Computed values

## Sn7Pb7Si2 (P3m1)
LAK results
calculated band gap Eg: 0.00 eV

## ScNaSnS4 (Imma, no. 74), on the lattice of ScAgSnS4
AM05 results
calculated band gap Eg: 0.52 eV